formula & system & method & remark & energy of the transition state less that on the clean surface, both relative to the gas [eV] \\
\hline
(CH$_3$)$_3$CNH$_2$* → (CH$_3$)$_3$CNH* + H* on Mo(110) precovered with 10.7 CO/nm² & in-plane cell area 1.12 nm² & optB88-vdW//rev-vdW-DF2 & the same calculation in rev-vdW-DF2 missed its lab check on clean surfaces' barriers; it binds differently on the clean surface & 1.67 \\
the reaction SiH3N(CH3)2* → N(CH3)2* + SiH3* on Si-terminated NbSi2(10-12) precovered with 7.8 CH3 per nm² & 1.53 nm² cell & rev-vdW-DF2 & this method missed its lab check on clean surfaces' barriers; the saddle has no imaginary mode on a rigid slab; the surface itself rearranges; the layer rearranges into a higher form than its reference, and a lower one may exist; may include a further rebuilding of the surface; it binds differently on the clean surface & 2.47 \\